Calculated properties

HSE06+D3 predicts that As2Te2Se in R-3m has a high-frequency dielectric constant of 38.67, a minimum optical phonon frequency at q = 0 of 57 cm⁻¹ and a maximum zone-center phonon frequency with LO-TO splitting of 237 cm⁻¹.
DFT (r2SCAN) predicts that WO3 (tungsten trioxide) in P212121 has a high-frequency dielectric constant of 5.24, a minimum optical phonon frequency at q = 0 of 41 cm⁻¹, a maximum zone-center phonon frequency with LO-TO splitting of 1076 cm⁻¹ and a mean polar phonon frequency of 132 cm⁻¹. Experimentally, WO3 (P21/c) has an electronic permittivity of 5 (300 K).
HSE06, on the structure from r2SCAN+U+rVV10 gives Cu2BeO3 in Pmmn a high-frequency dielectric constant of 5.30.
r2SCANh gives Cs7Lu3Ga4HfO16 in P-4 a high-frequency dielectric constant of 2.96, a minimum optical phonon frequency at q = 0 of 10 cm⁻¹ and a maximum zone-center phonon frequency with LO-TO splitting of 883 cm⁻¹.